Computed values

DD-r²SCAN run on monoclinic ZrO2 [P21/c], Si on Zr's site, net spin 1 μB at charge +1 and 0 μB at charge 0, in a metastable form at charge 0 (remark: it has rearranged away from the named sites) finished: transition level above valence band (+1/0) = 1.48 eV, transition level below conduction band (+1/0) = 4.53 eV
dielectric-dependent range-separated hybrid r²SCAN run on substitutional O on the Se sublattice next to an adjacent V_Se in the same Se sublayer of unsupported monolayer 2H-WSe2 (remark: such values missed their lab check) finished: transition level above valence band (0/-1) = 1.91 eV, transition level below conduction band (0/-1) = 0.67 eV, transition level relative to the vacuum level (0/-1) = -3.86 eV
r²SCAN run on α-Al2O3 [R-3c], S on O's site, net spin 0 μB at charge +4 and 1 μB at charge +3 (remark: it has rearranged away from the named sites; one charge is never the lowest (negative U); an unsure charge correction; this method missed its lab check) finished: transition level above valence band (+4/+3) = 2.61 eV, transition level below conduction band (+4/+3) = 4.54 eV
HSE run on zinc-blende ZnSe, phosphorus replacing zinc (remark: the host's gap may be too narrow) finished: transition level above valence band (+1/0) = 1.54 eV, transition level below conduction band (+1/0) = 0.88 eV, transition level above valence band (0/-1) = 2.07 eV, transition level below conduction band (0/-1) = 0.36 eV; vs experiment: ZnSe (F-43m): defect level above the valence band = 600 meV (for P, deep acceptor level), defect level above the valence band = 90 meV, or 0.09 eV (for P, shallow acceptor, approximate)
G0W0@r²SCAN + r²SCAN+rVV10 relaxation energies run on cristobalite-like GeSe2 [I-42d], carbon interstitial (remark: a lower state may be missing; a charge may not be stable; not converged with the cell's size; not checked against measurements) finished: transition level above valence band (+1/0) = 0.55 eV, transition level above valence band (-1/-2) = 2.37 eV
r²SCAN with HSE06 band edges run on GaAl7N8 [Cm], B on N's site, an ordered alloy, on the 4b site with 3 Al + 1 Ga neighbours at a mean 1.90 Å (remark: the host's gap may be too narrow) finished: transition level above valence band (+1/0) = 1.85 eV, transition level below conduction band (+1/0) = 3.38 eV, transition level above valence band (0/-1) = 2.85 eV, transition level below conduction band (0/-1) = 2.38 eV, transition level above valence band (-1/-2) = 3.78 eV, transition level below conduction band (-1/-2) = 1.45 eV
r²SCAN+rVV10 run on In_Ge in a puckered GeS single layer without substrate (remark: such values missed their lab check) finished: transition level above valence band (+1/0) = 0.28 eV, transition level below conduction band (+1/0) = 1.70 eV, transition level relative to the vacuum level (+1/0) = -5.06 eV, transition level above valence band (0/-1) = 0.96 eV, transition level below conduction band (0/-1) = 1.02 eV, transition level relative to the vacuum level (0/-1) = -4.38 eV
HSE run on 2H-MoSe2, tantalum replacing molybdenum (remark: spin-orbit coupling matters here, and is left out; may be too deep; less sure for a partly filled d or f shell; this method missed its lab check) finished: transition level above valence band (0/-1) = 0.17 eV, transition level below conduction band (0/-1) = 1.24 eV
DD-r²SCAN run on zinc-blende SiGe, vanadium interstitial, an ordered alloy, net spin 2 μB at charge +1 and 1 μB at charge 0, in a metastable form at charge +1 (remark: the spin is unsure) finished: transition level above valence band (+1/0) = 0.80 eV, transition level below conduction band (+1/0) = 0.30 eV
r²SCAN run on diamond (C), substitutional fluorine dopant, net spin 0 μB at charge +1 and 1 μB at charge 0 (remark: this method missed its lab check) finished: transition level above valence band (+1/0) = 0.84 eV, transition level below conduction band (+1/0) = 3.52 eV
r²SCAN with HSE06 band edges run on wurtzite ZnO [P63mc], interstitial Ru (remark: a lower state may be missing; less sure for a partly filled d or f shell; the host's gap may be too narrow) finished: transition level above valence band (+2/+1) = 2.12 eV, transition level below conduction band (+2/+1) = 0.42 eV, transition level above valence band (+1/0) = 2.42 eV, transition level below conduction band (+1/0) = 0.12 eV
DD-RSH-CAM run on TiZrPb2O6 [R3m], carbon interstitial (remark: a lower state may be missing; this method missed its lab check) finished: transition level above valence band (+4/-2) = 3.00 eV, transition level below conduction band (+4/-2) = 1.39 eV
DD-r²SCAN run on alpha-quartz SiO2 [P3221], P on Si's site, net spin 1 μB at charge 0 and 0 μB at charge -1, in a metastable form at charge -1 (remark: one charge is never the lowest (negative U)) finished: transition level above valence band (0/-1) = 7.62 eV, transition level below conduction band (0/-1) = 2.97 eV
HSE run on Ta3N5 [Cmcm], aluminum replacing tantalum, on the 8f site with 6 N neighbours at a mean 2.09 Å finished: transition level above valence band (+2/-2) = 1.14 eV, transition level below conduction band (+2/-2) = 1.13 eV
HSE run on orthorhombic Sb2Se3, phosphorus replacing antimony, on the 4c site with 6 Se neighbours at a mean 2.95 Å (remark: a charge may not be stable) finished: transition level above valence band (0/-2) = 1.31 eV, transition level below conduction band (0/-2) = 0.15 eV
r²SCAN with HSE06 band edges run on fluorite CaF2, phosphorus replacing calcium (remark: an unsure finite-size correction; a charge may not be stable; the host's gap may be too narrow) finished: transition level above valence band (-2/-3) = 7.71 eV, transition level below conduction band (-2/-3) = 1.74 eV, transition level above valence band (-3/-4) = 7.72 eV, transition level below conduction band (-3/-4) = 1.72 eV